When Cu2ZrP2 in P-3m1 (on the lattice of Cu2ZrAs2) is calculated with HSE12, the wavenumber of the lowest-lying optical phonon at the Brillouin zone centre (negative if imaginary) is 86.35 cm-1.

When SrAuIn2Ge in I4mm is calculated with MS2, the average DOS within approximately ±0.2 eV of the Fermi level is 0.260 states/eV per atom.

When Ag2Cu3Al2 in C2/m (-3% [001] uniaxial strain) is calculated with PET-MAD-S 1.6 (machine-learned potential), the wavenumber of the lowest-lying optical phonon at the Brillouin zone centre (negative if imaginary) is 90.93 cm-1.

We ran MACE-MPA-0 (machine-learned potential) on DyCoSi3 in I4mm and found that its wavenumber of the lowest-lying optical phonon at the Brillouin zone centre (negative if imaginary) is 104.2 cm-1.

When Hf3ZrSe5Te3 in P3m1 (on the lattice of Hf3TiSe5Te3) is calculated with rVV10, the wavenumber of the lowest-lying optical phonon at the Brillouin zone centre (negative if imaginary) is 15.97 cm-1.

We ran rSCAN on Sc3Zr in P4/mmm and found that its average DOS within approximately ±0.2 eV of the Fermi level is 1.481 states/eV per atom and its Fermi velocity averaged over the Fermi surface is 2.344 10⁵ m/s.

We ran HSE06 on FeIr2Rh in I-4m2 (at 4 GPa) and found that its wavenumber of the lowest-lying optical phonon at the Brillouin zone centre (negative if imaginary) is 141.9 cm-1.

When KInO2 in P6_3/mmc ((11-20) in-plane biaxial strain of +2%, no out-of-plane cell relaxation) is calculated with LDA, the calculated minimum vertical band gap is 2.204 eV.

When Ag2Se3Mo3O16 in C2 is calculated with HSE06, the calculated bandgap energy is 3.62 eV.

When Sb3Se2 in R-3m is calculated with r2SCAN, the lattice parameter a is 4.102 Å, the lattice parameter c is 29.33 Å, the volumetric mass density is 6.099 g/cm^3, the mean NN distance is 2.871 Å, the shortest Se–neighbor distance in the first coordination shell is 2.876 Å and the d_max from Se to its first coordination shell is 3.408 Å.

When B3AlP2Sb2 in P3m1 is calculated with PBEsol, the ΔEf is 0.11 eV per atom.

We ran r2SCAN on CuNb2S5O in P1 and found that its lattice parameter a is 4.940 Å, its lattice parameter b is 6.038 Å, its lattice parameter c is 7.493 Å, its volumetric mass density is 3.683 g/cm^3, its mean NN distance is 2.164 Å and its d_max from O to its first coordination shell is 2.043 Å.

When RaMgBiH in P3m1 is calculated with HSE06 (remark: without LO-TO splitting), the maximum zone-center phonon frequency (no LO-TO splitting) is 1051 cm-1.

We ran r2SCAN+D3(BJ) on Sc3Ru2Ga in P4/mmm and found that its ΔEf is -0.72 eV per atom.

When In2ZrF6 in C2/m (+2% [100] uniaxial strain) is calculated with PET-MAD-S 1.6 (machine-learned potential), the E_strain is 0.793 meV/atom and the axial stress under uniaxial loading (tensile positive) is 0.632 GPa.

When AgCuGa2Se4 in I-42m (cell parameters taken from AgCuAl2Se4) is calculated with r2SCAN, the calculated bandgap energy is 0.19 eV.